Crystal; Case; Theory; Remark; Result
Si0.5Ge0.5(100)-(2×1), with one H on each dimer atom; reaction Ru(tmm)(CO)3 → Ru(tmm)(CO)2* + CO (Ru(tmm)(CO)3 = tricarbonyl(trimethylenemethane)ruthenium), 1.22 nm² cell; optB88-vdW//r2SCAN+rVV10; "not checked against measurements; one random arrangement of the alloy"; "final-state energy with products adsorbed, relative to reactants at infinite separation 0.21 eV; overall reaction energy, separated reactants to separated products 0.41 eV; desorption energy E_des of the gas-phase product 0.20 eV"
Al₂O₃(0001) (α phase, clean surface); ordered monolayer of the sulfonic acid C10H5F17O3S (R-SO3H → RSO3* + H*, R = 1H,1H,2H,2H-perfluorodecyl, H* on a surface anion), 2.56 molecules per square nanometre, with 1 in the computational cell; rev-vdW-DF2; "this kind of calculation missed its lab check; such changes were mostly too negative"; coating-induced vacuum level shift without band bending 0.24 eV